DFT results

zinc-blende ZnS (F-43m), sulfur-on-zinc antisite defect (S_Zn), charge +2
functional: DFT-r2SCAN
remark: such values missed their lab check, which had only other elements
initial-state Zn 2p core-level binding energy shift relative to the pristine crystal for an atom 3.7 Å from the defect center: 1.29 eV
initial-state Zn 2p ΔBE referenced to the defect-free host (1 atom, distance to defect center 4.0 Å, algebraic minimum over 2 nonequivalent sites at that distance): 0.55 eV
initial-state Zn 2p core-level binding energy shift relative to the pristine crystal for an atom 4.0 Å from the defect center (higher value of 2 inequivalent site types at that distance): 0.66 eV
Zn 2p binding-energy shift from the defect-free crystal in the initial-state approximation (average of 2 atoms 4.1 Å from the defect center): 0.83 eV
S 2p binding-energy shift from the defect-free crystal in the initial-state approximation (average of 2 atoms 4.2 Å from the defect center): 0.89 eV
initial-state Zn 2p ΔBE referenced to the defect-free host (1 atom, distance to defect center 4.6 Å, algebraic minimum over 2 nonequivalent sites at that distance): 0.46 eV